Calculated properties

We ran r2SCAN on an unrelaxed geometry taken from a crystal on gaseous Fe3(CO)9S2 (from the crystalline phase in P-1 with Z_prim = 2) and found that its energy of the S = 1 state relative to the S = 0 state is 155 kJ mol⁻¹, its energy of the S = 2 state relative to the S = 0 state is 330 kJ mol⁻¹, its energy of the S = 3 state relative to the S = 0 state is 510 kJ mol⁻¹, its energy of the S = 4 state relative to the S = 0 state is 722 kJ mol⁻¹, its energy of the S = 5 state relative to the S = 0 state is 959 kJ mol⁻¹ and its energy of the S = 6 state relative to the S = 0 state is 1262 kJ mol⁻¹.